Calculated properties

We ran r2SCAN+rVV10 on ethanol adsorbed on OH-terminated amorphous TiO<sub>2</sub> (4.1 OH nm⁻²) (simulation cell cross-section 1.46 nm²) (remark: one patch of a glass that a learned potential made) and found that its shortest distance from the molecule's O to the surface's Ti is 2.09 angstrom, its shortest distance from the molecule's H to the surface's O is 1.60 angstrom, its largest O-H bond stretch on adsorption is 4 % and its net Bader charge of the adsorbed molecule is 0.07 e.